First-principles data

rhombohedral Ca<sub>5</sub>Ga<sub>6</sub>Te<sub>2</sub> (space group R-3m, No. 166) by DFT (r2SCAN) → magnetic moment 0.00 μB/atom
cubic NaTl<sub>2</sub>AlF<sub>6</sub> (space group Fm-3m, No. 225) by r2SCAN+rVV10 → magnetic moment 0.00 μB/atom
hexagonal Y<sub>2</sub>TlC (space group P6<sub>3</sub>/mmc, No. 194) by r2SCAN+rVV10 → magnetic moment 0.00 μB/atom
cubic NaIrCdH<sub>6</sub> (space group F-43m, No. 216) by DFT (r2SCAN) → magnetic moment 0.00 μB/atom
monoclinic TaIO<sub>2</sub>F<sub>4</sub> (space group C2, No. 5) by r2SCAN+D4 → magnetic moment 0.00 μB/atom
Yb2Hg (space group Pnma) by DFT (r2SCAN) → magnetic moment 0.00 μB/atom
monoclinic SbF<sub>3</sub> (space group C2, No. 5) by r2SCAN+rVV10 → magnetic moment 0.00 μB/atom
cubic BaPb<sub>3</sub>Cl<sub>8</sub> (space group Pm-3m, No. 221) by r2SCAN+rVV10 → magnetic moment 0.00 μB/atom
ZrNiZn2 (space group F-43m) by DFT (r2SCAN) → magnetic moment 0.00 μB/atom
trigonal Y<sub>4</sub>ZrIn<sub>3</sub> (space group P-31m, No. 162) by DFT (r2SCAN) → magnetic moment 0.00 μB/atom
monoclinic Ca<sub>2</sub>CdUO<sub>6</sub> (space group P2<sub>1</sub>/c, No. 14) by DFT (r2SCAN) → magnetic moment 0.00 μB/atom
cubic MgO<sub>2</sub> by r2SCAN+rVV10 → magnetic moment 0.00 μB/atom